DFT results

DFT-PBE gives KLiTa2O6 in R3 (at p = 6 GPa) a lattice constant a of 5.463 Å, a lattice constant c of 13.81 Å, a density of 7.032 g/cm³, a mean distance to the nearest neighbour of 2.011 Å, a shortest distance from O to its first shell of neighbours of 1.922 Å and a change in volume of -7.116 %.
DFT-PBE gives HfTiZr2S8 in C222 ((100) biaxial strain, ε = +1.5%) a lattice constant a of 7.002 Å, a lattice constant b of 11.27 Å, a lattice constant c of 7.200 Å, a density of 3.888 g/cm³, a mean distance to the nearest neighbour of 2.482 Å and a shortest distance from Hf to its first shell of neighbours of 2.516 Å.
DFT-PBEsol predicts that PbRuP2 in R3m (at 6 GPa) has a lattice constant a of 3.829 Å, a lattice constant c of 19.43 Å, a density of 7.479 g/cm³, a mean distance to the nearest neighbour of 2.309 Å, a shortest distance from P to its first shell of neighbours of 2.207 Å and a longest distance from P to its first shell of neighbours of 2.232 Å.
DFT-PBEsol gives Ga3AlO6 in R3 (+1.2% uniaxial strain along [11-20]) a lattice constant a of 4.947 Å, a lattice constant c of 13.31 Å, a density of 5.819 g/cm³, a mean distance to the nearest neighbour of 1.908 Å, a shortest distance from O to its first shell of neighbours of 1.880 Å and a longest distance from O to its first shell of neighbours of 2.116 Å.
DFT-PBEsol predicts that GeSiN2O in Cc ((010) biaxial strain, ε = +3%) has a lattice constant a of 9.423 Å, a lattice constant b of 5.576 Å, a lattice constant c of 5.141 Å, a density of 3.560 g/cm³, a mean distance to the nearest neighbour of 1.712 Å and a shortest distance from Si to its first shell of neighbours of 1.641 Å.
DFT-PBEsol gives an atomically thin sheet of HfZrSn2Se8 a lattice constant a of 7.475 Å, a lattice constant b of 13.26 Å, a mean distance to the nearest neighbour of 2.675 Å, a height between the outermost atoms of 3.175 Å, a shortest distance from Se to its first shell of neighbours of 2.658 Å and a longest distance from Se to its first shell of neighbours of 2.768 Å.
PBE+U gives GdRuB4 in Pbam a lattice constant a of 5.991 Å, a lattice constant b of 11.60 Å and a lattice constant c of 3.579 Å.
DFT-PBE gives Ta2Ni3Ge in P6_3/mmc a lattice constant a of 4.896 Å and a lattice constant c of 7.759 Å.